Calculated properties

monolayer In2Se3 with the α-In2Se3-type structure (biaxial strain: -1%, polarization reversal: uniform, lattice: fixed) was studied in DFT (LDA) (remark: not checked against measurements; rough), where its barrier out of a deeper well on the path equals 74 meV per 5-atom cell.